| Crystal | System | Theory | Remark | Initial-state average ICOHP of the back bonds to C left unbroken, for surface Si that gains 1 added F neighbors [eV] | Bond-averaged ICOHP for intact back bonds from surface Si with 1 added F to neighboring C, after modification [eV] |
|---|---|---|---|---|---|
| initially bare 4H-SiC(112̄0) after adsorption of 22.4 F per nm² | periodic surface cell, 1.07 nm² in area | r2SCAN+rVV10 | a rebuilt layer, which a real surface needn't reach; from a provisional projection | -7.04 | -7.58 |